First-principles data

cubic Ta-In compound Ta₃In (space group Pm3̄n); HSE06 (remark: doubtful: it includes the strain energy of another functional's geometry); E_form 0.08 eV/atom
TaNb2N (space group Cmmm); HSE06; E_form -0.66 eV/atom
tetragonal titanium vanadium nitride TiV₂N (space group P4/nmm); r2SCAN; E_form -1.00 eV/atom
WFe2 (space group Fd-3m); SevenNet-l3i5 (machine-learned potential); E_form -0.08 eV/atom
Sr2Pd2SbAs (space group C2/m); PET-OMAD-S (machine-learned potential); E_form -0.92 eV/atom
trigonal Ni-Ga-Pb compound Ni₂Ga₂Pb (space group P3̄m1); SCAN+rVV10; E_form -0.09 eV/atom
rhombohedral francium osmium fluoride FrOsF₆ (space group R3̄m); MS0; E_form -2.07 eV/atom
hexagonal hafnium iridium aluminum silicide Hf₃IrAl₃Si₂ (space group P6̄2m); MACE-MPA-0 (machine-learned potential); E_form -0.78 eV/atom